DFT results

Compound; Space group; Theory; Lowest zone-centre optic mode frequency (negative when imaginary) [cm⁻¹]; Mean electronic dielectric constant ε∞; Directionally averaged long-wavelength refractive index
HfSn2SiO8; Cmmm; GGA-PBEsol; 72.72; 4.400; 2.098